| Formula | Symmetry | System | Functional | Remark | Result |
|---|---|---|---|---|---|
| CuAu-I ordered InGaAs₂ | - | missing indium atom (v_{In}), atomically ordered alloy | r2SCAN | v_In can rearrange into a lower defect | transition level above valence band (-1/-2) 0.32 eV |
| Na₃GeTe₃(011) surface | P2₁/c, monoclinic | top layer Na, then Na | r²SCAN+rVV10 | - | surface energy 0.3 J/m2 |
| MnₓZn₁₋ₓNi (x = 0.733) | Pm-3m, cubic | random solid solution | r2SCAN | - | volume 12 Å³/atom |
| Sm3Ir | Pnma | (001) surface, ending in Ir over Sm | r2SCAN | - | surface energy 1.1 J/m2 |
| c-indium(III) oxide | - | carbon–silicon defect pair (C_{O}–Si_{In}) | PBE0 | the host may rearrange around C_O–Si_In(+7); C_O–Si_In(+7) may not be converged; C_O(+6) may not be converged | binding energy (positive if they attract) (C_O(+6) + Si_In(+1) → C_O–Si_In(+7)) -0.20 eV |
| Ca₂PN₃(001) surface | Cmce, orthorhombic | top layer N, then Ca | r2SCAN | - | outer atoms move out from slab middle (N) -0.02 Å |
| Ge | - | Zr migration by the interstitial mechanism, diamond-cubic, charge +2, unpaired electrons: 2 | HSE06 | - | migration barrier (in all three dimensions) 1.67 eV |
| BaLaCuS₃(001) surface | Pnma, orthorhombic | top layer Ba, then S, from the bulk band edges | HSE06 | - | ionization potential 4.0 eV |
| Ge₄TeSe₃ | R3m, rhombohedral | hydrogen at an interstitial site (Hᵢ), Δμ at the growth limit of lowest defect ΔHf | r²SCAN+rVV10 with HSE06 band edges | further charges may be stable | formation energy with Fermi level in mid gap 1.48 eV |
| CePd2As2 | I4/mmm | (001) surface, ending in half a plane of Pd over As | r2SCAN | - | outer atoms move out from slab middle (Pd) -0.67 Å |
| Ti₅Al₂C₃ MAX phase(10-11) surface | - | top layer Al, then Ti and Al and, on the other side, top layer Ti, then Ti and C | r2SCAN | - | mean surface energy 2.88 J/m²; mean tensile surface stress averaged over directions 0.8 N/m |
| PuSbTe(101) surface | P4/nmm, tetragonal | top layer Te, then Sb | r²SCAN+rVV10 | - | outer atoms move out from slab middle (Te) 0.08 Å |
| Ba₂La₂CoTe₂O₁₂(01-15) surface | R-3, rhombohedral | top layer O (out of TeO₃), then LaO₂, Ba, O, TeO₂ (out of TeO₃), Co, TeO₃, O, Ba, LaO₂, LaO₂, Ba, O, TeO₃ and Co | r²SCAN+U | - | filled surface states above valence top 0.76 eV; empty surface states below conduction bottom 0.17 eV; tensile surface stress averaged over directions 0.6 N/m |
| boron nitride (BN) | F-43m, cubic | missing boron atom (v_{B}) | r2SCAN | v_B(-3) may not be converged | transition level above valence band (-2/-3) 3.01 eV |
| polar orthorhombic hafnia | Pca2₁, orthorhombic | magnesium–vacancy defect pair (Mg_{Hf}–v_{O}) | HSE06 | the host may rearrange around Mg_Hf(0) | binding energy (positive if they attract) (between neutral defects) 6.93 eV |
| BaLaAlO₄(010) surface | P2₁2₁2₁, orthorhombic | top layer half a layer of La₂O₂, then BaO, pattern: 1 of 2 that end so | r2SCAN | - | calculated gap at face 3.31 eV |
| Rh₂CrSn(001) surface | I4/mmm, tetragonal | top layer CrSn, then 2 Rh | r2SCAN | - | work function 4.2 eV |
| TmCd₂(10-10) surface | P6/mmm, hexagonal | top layer Cd, then Tm | r2SCAN | - | tensile surface stress averaged over directions 1.9 N/m |
| Zn₂Sn₂AsP₃(100) surface | C2, monoclinic | top layer half a layer of AsP, then ZnSn, from the bulk band edges | r2SCAN | - | electron affinity 4.3 eV |
| tantala (Ta₂O₅) | C2, monoclinic | (001) surface, top layer O, then Ta, from the bulk band edges | HSE06 | - | ionization potential 10.5 eV |
| BiInS₃ | Pnma, orthorhombic | sulfur-site nitrogen (N_{S}), 4c (0.31, 0.25, 0.71) | HSE06 | further charges may be stable | transition level above valence band (+3/-1) 1.11 eV; transition level below conduction band (+3/-1) 1.06 eV |
| Sc3AlO6 | R-3 | (21-34) surface, ending in ScO over ScO2, from the bulk band edges | HSE06 | - | electron affinity 0.7 eV |
| Sn₆SiO₈(100) surface | F-43m, cubic | top layer half a layer of Sn, then 2 O, from the bulk band edges | HSE06 | - | ionization potential 4.7 eV |
| alpha-gallium(III) nitride | - | scandium–vacancy defect pair (Sc_{Ga}–v_{Ga}) | r2SCAN | Sc_Ga–v_Ga can rearrange into a lower defect | binding energy (positive if they attract) (Sc_Ga(0) + v_Ga(+1) → Sc_Ga–v_Ga(+1)) -0.08 eV; binding energy (positive if they attract) (Sc_Ga(0) + v_Ga(0) → Sc_Ga–v_Ga(0)) 0.03 eV; binding energy (positive if they attract) (Sc_Ga(0) + v_Ga(-1) → Sc_Ga–v_Ga(-1)) 0.16 eV; binding energy (positive if they attract) (Sc_Ga(0) + v_Ga(-2) → Sc_Ga–v_Ga(-2)) 0.20 eV; binding energy (positive if they attract) (Sc_Ga(0) + v_Ga(-3) → Sc_Ga–v_Ga(-3)) 0.24 eV |
| CsAg3Se2 | C2/m | (010) surface, ending in CsAg3Se2 over CsAg3Se2, from the bulk band edges | HSE06 | - | electron affinity 3.7 eV |
| LaY₃As₄(110) surface | Cmmm, orthorhombic | top layer half a layer of LaY, then 2 As | r²SCAN+rVV10 | - | outer atoms move out from slab middle (Y) -0.54 Å; outer atoms move out from slab middle (La) -0.25 Å |
| Hf₃GeO₈ | P-43m, cubic | - | r²SCAN with HSE06 band edges | - | p type limit above valence band 1.41 eV; n type limit below conduction band 1.74 eV |
| Mg₂Al₂S₅ | P-3m1, trigonal | aluminum-on-sulfur antisite defect (Al_{S}), crystallographic site 2d, x/a = 1/3, y/b = 2/3, z/c = 0.39 | DD-RSH-CAM | further charges may be stable | transition level above valence band (+1/-1) 2.29 eV; transition level below conduction band (+1/-1) 1.37 eV; transition level above valence band (-1/-3) 2.94 eV; transition level below conduction band (-1/-3) 0.73 eV |
| Sc6SiS5 | C2/m | (131) surface, ending in Sc6SiS5 over Sc6SiS5 | r2SCAN | - | tensile surface stress averaged over directions 1.7 N/m |
| zinc-blende indium(III) phosphide | F-43m, cubic | cadmium–zinc defect pair (Cd_{In}–Zn_{In}) | HSE06 | the host may rearrange around Cd_In–Zn_In(0) | binding energy (positive if they attract) (Fermi level at the valence band's top) 0.22 eV; binding energy (positive if they attract) (between neutral defects) 0.22 eV |
| CsCl-type YbPd(100) surface | - | top layer half a layer of Pd, then Yb | r2SCAN | - | tensile surface stress averaged over directions -0.8 N/m |
| tantalum(IV) sulfide (TaS₂) | P-3m1, trigonal | - | r²SCAN+rVV10 | - | exfoliation energy 22.9 meV/Å²; exfoliation energy 75 meV/atom; layer states at Fermi level 0.48 per eV per atom; layer work function 5.16 eV; layer thickness between outermost nuclei 3.04 Å |